Simulation summary

AcHgO6I [P312, No. 149], (10-10) biaxial strain, ε = +2% by PET-MAD-S 1.6+D3(BJ) (machine-learned potential) → total energy per atom referenced to zero strain 4.095 meV/atom, average in-plane stress (σxx + σyy)/2 (tensile > 0) 2.079 GPa
Ag4Br3I [Pm-3m, No. 221] by GGA-PBEsol → average volume per atom 23.9 A^3/atom
NbAuLi [Cmme] by r²SCAN+rVV10+SOC → average volume per atom 16.6 A^3/atom
PbCdSSe [P63mc], at 1 GPa by rVV10 (remark: without LO-TO splitting) → highest phonon wavenumber at q = 0 (without LO–TO splitting) 217 cm⁻¹